First-principles data

According to r²SCAN, the (010) surface of orthorhombic YPd₃Au₄ (space group Immm, No. 71) (10.3 Å thick film) has a surface energy of 1.32 J/m².
According to HSE, the (110) surface of NiAlS2 (space group I-42d) (7.3 Å film) (remark: doubtful: it includes the strain energy of another functional's geometry) has a surface energy of 0.35 J/m².